At the PBEsol on r²SCAN+rVV10 geometries level, SrTiO₃ in the perovskite structure with 4 Ca and 4 Hf substituting for Sr and Ti, respectively, per 8 f.u. (one quasi-random cell, stress-free, space group P1, pseudocubic axes a ≤ b ≤ c) (remark: not checked against measurements) shows a mean Born effective charge of Sr along a of 2.48 e, a mean Born effective charge of Sr along b of 2.49 e, a mean Born effective charge of Sr along c of 2.58 e, a mean Born effective charge of Ca along a of 2.50 e, a mean Born effective charge of Ca along b of 2.53 e and a mean Born effective charge of Ca along c of 2.43 e.

At the PBEsol on r²SCAN+rVV10 geometries level, rs-CaO (16-f.u. supercell, 2 Ca replaced with Sr) (one quasi-random cell, stress-free, space group Fmmm, pseudocubic axes a ≤ b ≤ c) (remark: not checked against measurements) shows a mean Born effective charge of Sr along a of 2.50 e, a mean Born effective charge of Sr along b of 2.50 e, a mean Born effective charge of Sr along c of 2.48 e, a mean Born effective charge of Ca along a of 2.35 e, a mean Born effective charge of Ca along b of 2.35 e and a mean Born effective charge of Ca along c of 2.36 e.